DFT results

- MgCd3Ge8 [R-3m]: hybrid DFT (HSE06) calculated Eg 0.00 eV